compound; case; theory; shortest bond from adsorbate Al to surface Mo [Å]; shortest bond from adsorbate C to surface Mo [Å]; shortest bond from adsorbate O to surface Mo [Å]; longest C-C bond length within the adsorbate [Å]; longest Al-O bond length within the adsorbate [Å]; longest C-O bond length within the adsorbate [Å]
Al(acac) adsorbed on Mo(321); acac: acetylacetonate; rev-vdW-DF2; 2.62; 2.33; 2.15; 1.51; 1.88; 1.43